{"compound": "P-substituted GaAs (F-43m, 3.12% P occupancy on the As site, 6.9×10²⁰ cm⁻³)", "system": "periodic dopants in the neutral charge state, lattice vectors of the r2SCAN-relaxed undoped host", "method": "r2SCAN meta-GGA", "remark": "not checked against measurements", "calculated change in E_g due only to the lattice strain from the dopants [eV]": 0.030}
{"compound": "gaseous ZrCl2(OiPr)", "system": "name: dichloro(isopropoxo)zirconium", "method": "G0W0@ωB97X-D3(BJ)//ωB97X-D3(BJ)", "remark": "not checked against measurements", "vertical ionization energy from occupied level 1 (counted from the HOMO, degenerate levels as one) [eV]": 7.3, "vertical ionization energy from occupied level 2 (counted from the HOMO, degenerate levels as one) [eV]": 11.1, "vertical ionization energy from occupied level 3 (counted from the HOMO, degenerate levels as one) [eV]": 11.4, "vertical ionization energy from occupied level 4 (counted from the HOMO, degenerate levels as one) [eV]": 11.7, "vertical ionization energy from occupied level 5 (counted from the HOMO, degenerate levels as one) [eV]": 11.9, "vertical ionization energy from occupied level 6 (counted from the HOMO, degenerate levels as one) [eV]": 12.6}
{"compound": "wurtzite GaN", "system": "complex formed by Mn at the Ga position and Li at the Ga position, charge -2, spin 2, about Cs symmetry, nucleus: Ga with 4 N at 1.89 to 1.96 Å, 3.15 Å from the atom with the most spin, mean of 2 alike", "method": "PBEsol on HSE06 geometries", "remark": "the isotropic part lacks core polarization", "gallium-69 contact hyperfine constant [MHz]": 40.8, "⁶⁹Ga anisotropic hyperfine parameter b (A∥ = a + 2b) [MHz]": 2.03}
{"compound": "ordered Mg0.5Zn0.5Se", "space_group": "#115", "system": "Hf at the Zn position, chemically ordered alloy, elemental reservoirs (Δμ_i = 0 for all species)", "method": "HSE06 hybrid DFT", "remark": "a hybrid suits this metal reservoir poorly; not checked against measurements", "E_form (E_F at midgap) [eV]": 0.01, "q minimizing the formation energy E_f(q) at E_F = E_g/2 above the VBM [e]": 2, "charge-state +2 formation energy (E_F at the VB maximum) [eV]": -2.93, "charge-state +1 formation energy (E_F at the VB maximum) [eV]": -0.95, "charge-state 0 formation energy (E_F at the VB maximum) [eV]": 1.80}